Computed values

| Formula | Space group | Case | Method | Remark | Step-induced dipole moment μ per edge repeat (μ > 0 lowers the work function) [D] |
|---|---|---|---|---|---|
| elemental rhodium (Rh) | Fm3̄m, #225 | close-packed B-type step (triangular microfacet) on the (111) surface, vicinal model: unreconstructed (221), single-height steps, terrace width = 7.7 Å | RPBE on rescaled PBEsol geometries | such dipoles came out smaller than the few measured ones | 0.182 |
| Mo | Im-3m | step along [1-11] on the (110) surface, unreconstructed, one layer high, from the vicinal (6 5 -1) surface with terraces 14.1 Å wide | r2SCAN+rVV10 on rescaled PBEsol geometries | such dipoles came out smaller than the few measured ones | 0.170 |
| elemental tantalum (Ta) | Im3̄m, #229 | surface step with line direction [11̄0] on the (110) plane, vicinal model: unreconstructed (7 7 2̄), single-height steps, terrace width = 11.5 Å | RPBE on rescaled PBEsol geometries | such dipoles came out smaller than the few measured ones | 0.635 |
| scandium trialuminide (Al₃Sc) | - | close-packed B-type step (triangular microfacet) on the (111) surface, L12 structure, unreconstructed, one layer high, from the vicinal (332) surface with terraces 13.3 Å wide, second lowest-energy edge termination in PBEsol at midway chemical potentials, whose least coordinated atom is Sc with 7 neighbours, with 0.33 more Sc atoms per period than the crystal and its terraces would have | DFT (PBEsol) | such dipoles came out smaller than the few measured ones | 0.529 |
| nickel disilicide (NiSi₂) | - | type A step (close-packed edge, {100}-type riser) between (111) terraces, C1 (fluorite), unreconstructed, vicinal plane: (113), terrace: 5.5 Å wide with a complete Si-Ni-Si top layer, step: one layer high and stoichiometric, edge: most stable in PBEsol at the centre of the chemical potential window, lowest coordination number: 5 (silicon) | LDA on rescaled PBEsol geometries | such dipoles came out smaller than the few measured ones | -0.273 |
| titanium(III) nitride (TiN) | Fm3̄m, #225 | surface step with line direction [011] on the (100) plane, unreconstructed single-layer step, vicinal (5 1̄ 1) surface, terrace width 7.4 Å, second most stable edge termination in PBEsol at mid-range chemical potentials, lowest-coordinated atom Ti (CN 3), deficit of 0.5 N atoms per period relative to bulk and terraces | RPBE on rescaled PBEsol geometries | such dipoles came out smaller than the few measured ones | -0.214 |
| cobalt metal (Co) | P6₃/mmc, #194 | close-packed steps, alternately of type A and type B, between (0001) terraces, non-reconstructed (011̄8) vicinal with single-height steps separating terraces of width 8.5 Å, per-step average over the alternating pair | LDA on rescaled PBEsol geometries | such dipoles came out smaller than the few measured ones | 0.178 |
| moly disilicide (MoSi₂) | - | surface step with line direction [11̄0] on the (110) plane, C11b structure, unreconstructed, one layer high, from the vicinal (2 2 -1) surface with terraces 15.6 Å wide, third lowest-energy edge termination in PBEsol at midway chemical potentials, whose least coordinated atom is Mo with 5 neighbours, with 1 fewer Si atom per period than the crystal and its terraces would have | DFT (PBEsol) | such dipoles came out smaller than the few measured ones | 0.556 |
| Ru | P63/mmc | step along [1-210] (that of faces tilted towards (10-10)) on the (10-11) surface, unreconstructed, terrace ending in a close pair of planes, one layer high, from the vicinal (20-21) surface with terraces 8.5 Å wide, second lowest-energy edge termination in PBEsol, whose least coordinated atom is Ru with 6 neighbours | RPBE on rescaled PBEsol geometries | such dipoles came out smaller than the few measured ones | 0.277 |
| elemental lead (Pb) | Fm3̄m, #225 | surface step with line direction [011] on the (100) plane, vicinal model: unreconstructed (9 1̄ 1), single-height steps, terrace width = 15.7 Å | RPBE on rescaled PBEsol geometries | rough, as it depends on the slab's thickness; such dipoles came out smaller than the few measured ones | 0.038 |
| Cu | Fm-3m | step along [1-10] on the (110) surface, unreconstructed, one layer high, from the vicinal (9 9 -1) surface with terraces 16.1 Å wide | LDA on rescaled PBEsol geometries | rough, as it depends on the slab's thickness; such dipoles came out smaller than the few measured ones | -0.034 |
| cobalt disilicide (CoSi₂) | - | open step edge parallel to [112̄] between (111) terraces, cubic fluorite, unreconstructed, terrace termination: full Si-Co-Si layer, step height: one layer, vicinal plane: (132), terrace width: 7.5 Å, edge: second lowest in PBEsol energy at midpoint μ, least coordinated edge atom: Si (CN 5), edge composition: stoichiometric | r2SCAN+rVV10 on rescaled PBEsol geometries | such dipoles came out smaller than the few measured ones | 0.405 |
| Ir | Fm-3m | A step (close-packed, with a square microfacet) on the (111) surface, unreconstructed, one layer high, from the vicinal (335) surface with terraces 8.6 Å wide | LDA on rescaled PBEsol geometries | such dipoles came out smaller than the few measured ones | 0.083 |
| Al | Fm-3m | step along [010] on the (100) surface, unreconstructed, one layer high, from the vicinal (401) surface with terraces 8.0 Å wide | DFT (PBEsol) | rough, as it depends on the slab's thickness; such dipoles came out smaller than the few measured ones | 0.051 |
| nickel monoaluminide (NiAl) | Pm3̄m, #221 | surface step with line direction [11̄0] on the (110) plane, one-layer step without reconstruction, taken from a (5 5 1̄) vicinal with 14.3 Å terraces, most stable PBEsol edge at the centre of the chemical potential window, lowest coordination at Al (CN 7), 0.5 more Al per period along the step than bulk and terraces account for | DFT (PBEsol) | such dipoles came out smaller than the few measured ones | 0.213 |
| tungsten silicide (WSi₂) | - | surface step with line direction [11̄0] on the (110) plane, C11b structure, unreconstructed, one layer high, from the vicinal (3 3 -2) surface with terraces 11.7 Å wide, third lowest-energy edge termination in PBEsol at midway chemical potentials, whose least coordinated atom is W with 5 neighbours, with 1 fewer Si atom per period than the crystal and its terraces would have | LDA on rescaled PBEsol geometries | such dipoles came out smaller than the few measured ones | 0.352 |
| ruthenium monoaluminide (RuAl) | Pm3̄m, #221 | surface step with line direction [11̄0] on the (110) plane, unreconstructed single-layer step, vicinal (5 5 1̄) surface, terrace width 14.9 Å, second most stable edge termination in PBEsol at mid-range chemical potentials, lowest-coordinated atom Ru (CN 7), deficit of 0.5 Al atoms per period relative to bulk and terraces | RPBE on rescaled PBEsol geometries | rough, as it depends on the slab's thickness; such dipoles came out smaller than the few measured ones | -0.012 |
| wolfram (W) | Im3̄m, #229 | surface step with line direction [001] on the (110) plane, vicinal model: unreconstructed (320), single-height steps, terrace width = 11.2 Å | LDA on rescaled PBEsol geometries | such dipoles came out smaller than the few measured ones | 0.272 |